Computed values

[r2SCAN+SOC] LaCuGa [P31m], neutral H interstitial, 27-atom cell, from the pure elements (remark: doubtful: it includes the strain energy of another functional's geometry): E_f = -0.48 eV
[r2SCAN] NaBa2Ta3O9 [P-3m1], neutral Ta vacancy (site 1 of 2), 30-atom cell: average displacement of first-nearest-neighbor atoms away from the defect site = 0.163 Å, largest host-atom relaxation distance = 0.674 Å
[HSE06] MgHfZrPd [P4mm] (remark: doubtful: it includes the strain energy of another functional's geometry): ΔE_f = -0.47 eV per atom
[r2SCAN] Y2Pd5Si2 [P4/mmm]: average volume per atom = 17.1 Å³ per atom
[PBEsol] MgHg2ZnS4 [R3m]: ΔE_f = -0.64 eV per atom
[HSE06] Mg4Pd2GaAl [P-6m2] (remark: doubtful): electronic density of states near the Fermi level (within about 0.4 eV) = 0.236 states/eV per atom
[r2SCAN] TaWMo, (100)-oriented slab, with a thickness of about 13 Å: electronic density of states near the Fermi level (within about 0.2 eV) = 0.749 states/eV per atom
[LDA] Ba2YS3 [P-3m1]: theoretical band-gap energy = 0.00 eV
[SevenNet-l3i5 (machine-learned potential)] TaMoFe4 [F-43m], neutral molybdenum vacancy, pure-element reservoirs, 24-atom supercell: E_f = 2.55 eV
[HSE06] Zr7TaAu2C4As2 [P3m1], middle pair (remark: doubtful: it includes the strain energy of another functional's geometry): pair interaction energy (negative = attractive) = -0.003 eV
[PET-MAD-S 1.6 (machine-learned potential)] (010) CsBC2F8 surface [P21/m], 3.8 Å thin film: γ_surf = 0.14 J/m²
[SevenNet-0 (machine-learned potential)] Ir5Al6 [Immm]: ΔE_f = -0.92 eV per atom
[HSE06] Sr2MgTeO6 [C2/m], bismuth substituting for strontium, on 1 of 6 sublattice sites (remark: doubtful: it includes the strain energy of another functional's geometry): substitutional energy = 6.92 eV
[BEEF-vdW] aluminum diboride [P6/mmm]: electronic density of states near the Fermi level (within about 0.4 eV) = 0.110 states/eV per atom
[SevenNet-0 (machine-learned potential)] LiBa3Ta2O9 [P-3m1], neutral O vacancy (next to 1 Li and 1 Ta), 30-atom cell, from the pure elements: E_f = 0.22 eV
[r2SCAN] FeCo2B, (010) film, about 10 Å thick, with Pd for the outermost Co: electron work function = 4.40 eV